- TlCO3 (Cmcm), (023) surface: PBEsol (remark: perhaps lowered by a distortion) surface energy 0.02 J/m2
- In₁₉AlSb₄As₁₆(11̄0) (P1, no. 1): r²SCAN surface energy 0.47 J/m2